First-principles data

Task: estimate the r²SCAN+U result for AcAsCoO6 [C2, No. 5].
Answer: net magnetization 0.0 μ_B/atom

Task: estimate the DFT-r2SCAN result for IrK2O6Th [Fm-3m, No. 225].
Answer: net magnetization 0.0 μ_B/atom

Task: estimate the r²SCAN+U result for CaVF5 [C2/c].
Answer: net magnetization 0.0 μ_B/atom

Task: estimate the DFT-r2SCAN result for Ti2MnPt9 [P4/mmm].
Answer: net magnetization 0.0 μ_B/atom

Task: estimate the DFT-r2SCAN result for Ce2PbH2 [I4/mmm].
Answer: net magnetization 0.0 μ_B/atom

Q: What does DFT-r2SCAN give for Co2CrS4 [Imma, No. 74]?
A: The net magnetization is 0.0 μ_B/atom.

Task: estimate the r²SCAN+U+rVV10 result for C14H28CoN2O12 [P-1, No. 2].
Answer: net magnetization 0.1 μ_B/atom

Q: What does DFT-r2SCAN give for MgCoRhAl [F-43m]?
A: The net magnetization is 0.0 μ_B/atom.

Q: What does r²SCAN+U give for CoF6Ti [C2/m, No. 12]?
A: The net magnetization is 0.0 μ_B/atom.

Q: What does DFT-r2SCAN give for CaIn3Y5 [P6_3/mcm, No. 193]?
A: The net magnetization is 0.2 μ_B/atom.

Task: estimate the DFT-r2SCAN result for Cu2GdO4 [C2/c, No. 15].
Answer: net magnetization 0.0 μ_B/atom

Task: estimate the r²SCAN+rVV10 result for CaAuBr4 [P21/c].
Answer: net magnetization 0.0 μ_B/atom

Task: estimate the DFT-r2SCAN result for IrO6SiSr [P312, No. 149].
Answer: net magnetization 0.0 μ_B/atom

Task: estimate the r²SCAN+rVV10 result for Cs3PuSc2Te6 [C2/m, No. 12].
Answer: net magnetization 0.0 μ_B/atom

Task: estimate the r²SCAN+U+rVV10 result for Cs2MnBr4 [Pnma].
Answer: net magnetization 0.0 μ_B/atom

Q: What does DFT-r2SCAN give for AgF3 (silver trifluoride) [Pnma, No. 62]?
A: The net magnetization is 0.0 μ_B/atom.